DFT results

polar orthorhombic (Pca21) HfO2 with Ca on 6.25% of the cation sites and Nb on 12.5% of the cation sites, stress-free, one quasi-random Hf26Nb4Ca2O64 cell
functional: r2SCAN+rVV10
average effective coordination number of Nb: 6.3
average bond length of Nb: 2.038 Å
average effective coordination number of Hf: 6.7
average bond length of Hf: 2.128 Å
average effective coordination number of Ca: 6.8
average bond length of Ca: 2.292 Å